{"formula": "surface of dried amorphous SiO2, with exposed Si atoms under strain and 1.4 free OH per square nanometre", "case": "C atom (in C9H24N3Zr; bonded to 2 H, N and C; C-N 1.47 Å, C-C 1.53 Å) of reacted Zr(NEtMe)4 (split into C9H24N3Zr (on O and Si) and C3H8N (on Si)), θ = 0.69 nm⁻²", "xc": "r2SCAN+rVV10", "remark": "one small patch, and a learned potential made the glass; the surface is metastable, as it has a lower form; other products may be lower", "shortest bond length C-H [Å]": 1.09, "longest bond length C-H [Å]": 1.10, "height above the adsorbate-free surface's top heavy atom [Å]": 2.6}
{"formula": "Ru(0001) (clean surface)", "case": "C atom (in C4H9S; bonded to 2 H and 2 C; one of 2 alike) of reacted BuSH (split into C4H9S (on Ru) and H (on Ru)), θ = 0.99 nm⁻²", "xc": "r2SCAN+rVV10", "remark": "other products may be lower", "shortest bond length C-H [Å]": 1.10, "longest bond length C-H [Å]": 1.11, "bond length C-C [Å]": 1.52, "height above the adsorbate-free surface's top heavy atom [Å]": 3.3}
{"formula": "Mo(110) surface with a 1/2 ML (2×1) oxygen overlayer in threefold sites", "case": "C atom (bonded to 3 H and Al; one of 2 alike) of intact adsorbed AlMe2(OiPr), θ = 0.89 nm⁻²", "xc": "r2SCAN+rVV10", "remark": "at best metastable, as a reacted form is lower", "shortest bond length C-H [Å]": 1.09, "longest bond length C-H [Å]": 1.10, "bond length C-Al [Å]": 1.95, "height above the adsorbate-free surface's top heavy atom [Å]": 3.0}
{"formula": "bare, unpassivated (-111) surface of the monoclinic polymorph of HfO2", "case": "C atom (in C2H6N; bonded to 3 H and N; C-N 1.47 Å) of the adsorbed product of the step SiMe3(NMe2) → SiMe3* + NMe2*, θ = 0.76 nm⁻²", "xc": "r2SCAN+rVV10", "remark": "the product may have lower forms", "shortest bond length C-H [Å]": 1.08, "longest bond length C-H [Å]": 1.10, "height above the adsorbate-free surface's top heavy atom [Å]": 1.5}
{"formula": "(111) surface of iridium with 25% of its fcc hollows occupied by oxygen in a 2×2 superstructure", "case": "C atom (bonded to 3 H and Al; one of 2 alike) of intact adsorbed AlMe2Cl, θ = 0.98 nm⁻²", "xc": "r2SCAN+rVV10", "remark": "at best metastable, as a reacted form is lower", "shortest bond length C-H [Å]": 1.09, "longest bond length C-H [Å]": 1.10, "bond length C-Al [Å]": 1.95, "height above the adsorbate-free surface's top heavy atom [Å]": 2.6}
{"formula": "Co(0001) (clean surface)", "case": "C atom (in C2H5; bonded to 3 H and C, and to Co of the surface) of reacted AlEt3 (split into C4H10Al (on Co) and C2H5 (on Co)), θ = 1.19 nm⁻²", "xc": "r2SCAN+rVV10", "remark": "other products may be lower", "shortest bond length C-H [Å]": 1.09, "longest bond length C-H [Å]": 1.13, "bond length C-C [Å]": 1.53, "bond length C-Co (to the surface) [Å]": 2.36, "height above the adsorbate-free surface's top heavy atom [Å]": 2.5}
{"formula": "bare (110) face of RuAl", "case": "C atom (bonded to 3 H and N; one of 6 alike) of intact adsorbed Al(NMe2)3, θ = 1.00 nm⁻²", "xc": "r2SCAN+rVV10", "shortest bond length C-H [Å]": 1.09, "longest bond length C-H [Å]": 1.10, "bond length C-N [Å]": 1.47, "height above the adsorbate-free surface's top heavy atom [Å]": 3.0}
{"formula": "amorphous InGaZnO4 surface at a coverage of 6.9 OH per nm²", "case": "C atom (in C6H18HfN3; bonded to 3 H and N; C-N 1.47 Å) of the adsorbed product of the step O-H* + Hf(NMe2)4 → O-Hf(NMe2)3* + HNMe2, θ = 0.86 nm⁻²", "xc": "r2SCAN+rVV10", "remark": "one small patch, and a learned potential made the glass; the surface is metastable, as it has a lower form; the product may have lower forms", "shortest bond length C-H [Å]": 1.09, "longest bond length C-H [Å]": 1.10, "height above the adsorbate-free surface's top heavy atom [Å]": 1.4}
{"formula": "clean α-Al2O3(0001)", "case": "C atom (in C2H5; bonded to 2 H and C, and to Al of the surface) of reacted GaEt3 (split into C4H10Ga (on Al and O) and C2H5 (on Al)), θ = 0.73 nm⁻²", "xc": "r2SCAN+rVV10", "remark": "other products may be lower", "shortest bond length C-H [Å]": 1.09, "longest bond length C-H [Å]": 1.10, "bond length C-C [Å]": 1.54, "bond length C-Al (to the surface) [Å]": 1.98, "height above the adsorbate-free surface's top heavy atom [Å]": 2.5}
{"formula": "bare (100) face of MgO", "case": "C atom (bonded to 3 H and Al; one of 2 alike) of intact adsorbed AlMe3, θ = 0.71 nm⁻²", "xc": "r2SCAN+rVV10", "shortest bond length C-H [Å]": 1.09, "longest bond length C-H [Å]": 1.10, "bond length C-Al [Å]": 1.99, "height above the adsorbate-free surface's top heavy atom [Å]": 2.8}
{"formula": "gaseous N-methylmethanimine (MeNCH2)", "case": "C atom (bonded to 3 H and N), isolated molecule", "xc": "r2SCAN+rVV10", "shortest bond length C-H [Å]": 1.09, "longest bond length C-H [Å]": 1.10, "bond length C-N [Å]": 1.44}
{"formula": "Si(100)(2×1) with 0.5 ML OH and 0.5 ML H paired on each dimer, with OH confined to one side of the row", "case": "C atom (bonded to 3 H and Al; one of 2 alike) of intact adsorbed AlMe2(OiPr), θ = 0.85 nm⁻²", "xc": "r2SCAN+rVV10", "shortest bond length C-H [Å]": 1.09, "longest bond length C-H [Å]": 1.10, "bond length C-Al [Å]": 1.96, "height above the adsorbate-free surface's top heavy atom [Å]": 0.7}
{"formula": "bare (100) face of TiN", "case": "C atom (in C3H9Si; bonded to 3 H and Si; one of 2 alike) of reacted SiMe3Cl (split into C3H9Si (on N and Ti) and Cl (on Ti)), θ = 0.86 nm⁻²", "xc": "r2SCAN+rVV10", "remark": "other products may be lower", "shortest bond length C-H [Å]": 1.09, "longest bond length C-H [Å]": 1.10, "bond length C-Si [Å]": 1.87, "height above the adsorbate-free surface's top heavy atom [Å]": 2.9}
{"formula": "W(110) (clean surface)", "case": "C atom (in C3H9Si; bonded to 3 H and Si, and to W of the surface; one of 2 alike) of reacted SiMe3Cl (split into C3H9Si (on W) and Cl (on W)), θ = 0.88 nm⁻²", "xc": "r2SCAN+rVV10", "remark": "other products may be lower", "shortest bond length C-H [Å]": 1.09, "longest bond length C-H [Å]": 1.13, "bond length C-Si [Å]": 1.91, "bond length C-W (to the surface) [Å]": 2.63, "height above the adsorbate-free surface's top heavy atom [Å]": 2.7}